Computed values

Crystal, System, Functional, Remark, net per-cycle Si growth at 400 °C [atoms/nm²], net per-cycle Ti growth at 400 °C [atoms/nm²]
"thermal ALD of TiSi2 on Si/Ti-terminated C54-TiSi2(131) (axes a < b < c) from Ti(C6H6)2, then SiH4", "doses: 10 Pa for 2 s then 100 Pa for 10 s, with 5 s purges", a mean-field microkinetic model on RPBE//rev-vdW-DF2 (worse than guessing on published processes), "this model missed its lab check; the model has no sink for the precursor's carbon, so any that stays limits growth; saturation is unsure, as dense layers rebuild the surface; no growth of TiSi2; that may be false, as this functional puts deposition too far uphill", 0.00, 0.00